DFT results

hydroxylated m-HfO2(-111) slab with 2.3 singly coordinated and 2.3 bridge-bonded OH groups per nm² of surface, surface Hf atom (bonded to 7 O; 1.6 Å below the adsorbate-free surface's top heavy atom) beside intact adsorbed aniline, surface coverage 0.76 nm⁻²; r2SCAN+rVV10; minimum Hf–O bond length: 2.09 Å; maximum Hf–O bond length: 2.31 Å